Calculated properties

We ran r²SCAN with semicore states on an In atom (bonded to 6 O at 2.05 to 2.33 Å) in amorphous In-Ga-Zn-O (In:Ga:Zn = 1:1:2) (defect-free, melt-quenched sample 4) (remark: such values missed their lab check, which had only other elements; a learned potential made the glass) and found that its ¹¹⁵In quadrupolar coupling constant C_Q is -297 MHz. When a Ga atom (with a share of the trapped electrons; neighbours O at 1.84, 1.88 and 1.97 Å; nearest metal Zn at 2.52 Å; 1.47 Å from the defect) at an O vacancy (charge 0; the missing O was bonded to 1 Ga and 2 Zn; nearest metals Ga at 1.5 Å, Zn at 1.7 Å, Zn at 1.9 Å, Ga at 2.7 Å and Ga at 2.7 Å) in InGaZnO₄ (amorphous, quench rate = 270 K/ps) is calculated with r2SCAN (remark: not checked against measurements; a learned potential made the glass; includes a lasting rearrangement of the glass; with the core hole its sign may differ), the initial-state Ga 1s core-level shift (CLS) from the mean Ga binding energy in the defect-free film is 0.29 eV and the initial-state chemical shift of the Ga 1s XPS binding energy from the same atom's defect-free value is 0.52 eV. We ran transition-state theory on r²SCAN-D4//PBE0-D3(BJ) on the gas-phase reaction Ti(iPr)(NMe2)3 → TiH(NMe2)3 + propene (remark: not checked against measurements) and found that its log10 k∞ (s⁻¹) at 200 °C is -3.2, its log10 k∞ (s⁻¹) at 300 °C is -0.4 and its log10 k∞ (s⁻¹) at 400 °C is 1.6. When the reaction RuO4 → RuO3* + O* at a full inhibitor layer of trichloro(propyl)silane (bound by Si(nPr)Cl3 → SiC3H7Cl* + 2 Cl*; 1.3 per nm²) on pristine Ru(0001) (A = 1.57 nm² per cell) is calculated with r²SCAN+rVV10 (remark: not checked against measurements; from a constrained structure, not a true saddle), the energy of the transition state with respect to the separated reactants is -4.99 eV and the inhibitor-induced shift in transition-state energy (inhibited minus uninhibited surface, each at its best site) is 0.27 eV. When the gas-phase dissociative ionization e⁻ + TiCl3(NSi2H6) → TiCl3 + NSi2H6⁺ (rearranged) + 2 e⁻ is calculated with PBE0-D3(BJ)//ωB97X-D3(BJ) (remark: not checked against measurements), the thermochemical threshold at 0 K is 9.52 eV. When the reaction CH3CH2CH2* → CH3CHCH2* + H* on Co/Si-terminated CoSi(100) is calculated with rev-vdW-DF2, the stretched C-H bond length in the TS geometry (bond breaking) is 1.57 Å, the TS imaginary mode frequency with a frozen slab (absolute value) is 797 cm⁻¹, the net Bader charge on the adsorbate in the activated complex is -0.16 e and the zero-point vibrational energy correction to the forward reaction barrier is -0.10 eV. When an O atom (bonded to 4 In; 3.96 Å from the defect) at interstitial H (charge +1; as a hydroxyl; nearest metals Zn at 2.5 Å, In at 2.5 Å, In at 2.6 Å, Ga at 2.7 Å and In at 3.1 Å) in amorphous In-Ga-Zn-O (In:Ga:Zn = 2:1:1) is calculated with r2SCAN (remark: such values missed their lab check; a learned potential made the glass), the C_Q (e²qQ/h) of ¹⁷O is -1.78 MHz and the EFG asymmetry parameter η is 0.86. When gaseous SF5Cl⁺ (doublet, cation of: chloropentafluorosulfur) is calculated with ωB97X-D3(BJ), the Hirshfeld spin population ρ_spin(Cl) is 1.00.